| Formula | Symmetry | Case | Method | Density of states N(E) averaged over approximately E_F ± 0.4 eV [states/eV per atom] |
|---|---|---|---|---|
| rhombohedral In5GaAlAs7 (indium gallium aluminum arsenide) | R3m | - | GGA-PBEsol | 0.474 |
| monoclinic Mg-Pd-Ag-Au compound Mg2Pd5Ag3Au2 | Cm | at 7.5 GPa | r²SCAN | 0.323 |
| cubic CaRhAs (calcium rhodium arsenide) | P2_13 | at 4 GPa | vdW-DF-cx | 0.336 |
| tetragonal ZrNbW4Cr2N4 | I4mm | +2.4% uniaxial deformation along [001] | OFR2 | 0.379 |
| Ti4S5Te3 | Pm | - | vdW-DF-C09 | 0.410 |
| Ti2Nb4Ni9 | Cm | - | HSE12s | 0.670 |
| orthorhombic Sn2SeS3 | Pmc2_1 | - | LDA | 0.121 |
| hexagonal LaCo3CuC (lanthanum cobalt copper carbide) | P6/mmm | - | AM05 | 1.018 |